Simulation summary

Q: What does r2SCAN+U give for orthorhombic NiCmO3 (space group No. 62)?
A: The local magnetic moment on Ni is 1.27 Bohr magnetons and the μ_Cm is 6.31 Bohr magnetons.

Q: What does r2SCAN+rVV10 give for triclinic Eu(H2PO4)2·H2O (space group No. 2)?
A: The local magnetic moment on Eu is 6.76 Bohr magnetons.

Q: What does r2SCAN meta-GGA give for monoclinic EuTiO3Br (space group No. 12)?
A: The local magnetic moment on Eu is 5.94 Bohr magnetons and the local magnetic moment on Br is -0.06 Bohr magnetons.

Q: What does r2SCAN+U give for monoclinic K5PuO5 (space group No. 15)?
A: The local magnetic moment on Pu is 2.75 Bohr magnetons.

Q: What does r2SCAN meta-GGA give for orthorhombic SrLaRu2O6 (space group No. 31)?
A: The local magnetic moment on Ru is 0.88 Bohr magnetons.

Q: What does r2SCAN meta-GGA give for Tl3AlCr2Se6 (space group C2/m)?
A: The local magnetic moment on Al is 0.05 Bohr magnetons and the local magnetic moment on Cr is 2.98 Bohr magnetons.

Q: What does r2SCAN+U give for orthorhombic NaMg2VF8 (space group No. 65)?
A: The local magnetic moment on V is 1.53 Bohr magnetons.

Task: estimate the r2SCAN meta-GGA result for monoclinic Ag2Mn2InS6 (space group No. 12).
Answer: local magnetic moment on Ag -0.06 Bohr magnetons and local magnetic moment on Mn 3.60 Bohr magnetons

Task: estimate the r2SCAN+rVV10 result for Ba4UN4 (space group C2/m).
Answer: local magnetic moment on U 0.05 Bohr magnetons

Task: estimate the r2SCAN meta-GGA result for tetragonal V2MoFe (space group No. 123).
Answer: local magnetic moment on V -0.95 Bohr magnetons, local magnetic moment on Mo 0.47 Bohr magnetons and local magnetic moment on Fe 2.44 Bohr magnetons

Task: estimate the r2SCAN+U result for monoclinic CrP4O12 (space group No. 15).
Answer: local magnetic moment on Cr 2.05 Bohr magnetons

Task: estimate the r2SCAN+U result for cubic Mn3Cr4CmO12 (space group No. 204).
Answer: local magnetic moment on Mn 3.44 Bohr magnetons, local magnetic moment on Cr 2.41 Bohr magnetons and μ_Cm -6.61 Bohr magnetons

Task: estimate the r2SCAN meta-GGA result for tetragonal Mn6NiPdN2 (space group No. 123).
Answer: local magnetic moment on Ni -0.36 Bohr magnetons and local magnetic moment on Pd 0.15 Bohr magnetons

Task: estimate the r2SCAN+U result for LiNiPdO4 (space group Imma).
Answer: local magnetic moment on Ni 1.01 Bohr magnetons

Task: estimate the r2SCAN meta-GGA result for cubic LaYScMg (space group No. 216).
Answer: local magnetic moment on La 0.03 Bohr magnetons, local magnetic moment on Y 0.05 Bohr magnetons and local magnetic moment on Sc 0.08 Bohr magnetons

Q: What does r2SCAN meta-GGA give for orthorhombic Sc2Fe5C4 (space group No. 69)?
A: The local magnetic moment on Sc is -0.17 Bohr magnetons.